Computed values

At the r2SCAN+rVV10 level, barium-doped tetragonal ZrO2 (space group P42/nmc) with Ba on 3.12% of its cation sites and compensating vacancies on 1.56% of its O sites (on a (111) polar-phase template at +3% epitaxial strain, in its own energetically favored orientation, one Zr31BaO63 quasirandom configuration) (remark: the tetragonal cell is distorted, and is tetragonal only on average) shows an effective coordination number of Ba of 7.5, a mean bond length of Ba of 2.626 Å, an effective coordination number of Zr of 6.3, a mean bond length of Zr of 2.143 Å, an effective coordination number of O of 3.2 and a mean bond length of O of 2.148 Å.
According to r2SCAN+rVV10, Ba:HfO2 in the antipolar Pbca phase, 3.12 cation% Ba, with compensating V_O on 1.56% of O sites (on a (001) polar-phase template at -1% epitaxial strain, in its own energetically favored orientation, one Hf31BaO63 quasirandom configuration) has an effective coordination number of Ba of 7.1, a mean bond length of Ba of 2.600 Å, an effective coordination number of Hf of 6.7, a mean bond length of Hf of 2.124 Å, an effective coordination number of O of 3.3 and a mean bond length of O of 2.123 Å.